Calculated properties

formula & symmetry & case & theory & remark & result & observed \\
\hline
PtS$_{2}$ (platinum(IV) sulfide) & No. 186 & constrained to the PbS$_{2}$ lattice & SCAN & - & computed band-gap energy 1.0 eV & unstrained PtS2 (P-3m1): band gap = 0.95 eV (layer-type structure) \\
CdZn3S3Te & R3m & - & Stillinger-Weber (force field) & - & lowest ω$_{opt}$(Γ) (< 0 if imaginary) 107.5 cm-1 & - \\
LiNbRuSi & F-43m & - & r2SCAN meta-GGA & without LO-TO splitting & maximum zone-center phonon frequency (no LO-TO splitting) 474 cm-1 & - \\
Al$_{4}$Ni$_{2}$PtW & No. 160 & - & DFT-LDA & - & DOS near E$_{F}$ (about ±0.2 eV) 0.551 states/eV per atom & - \\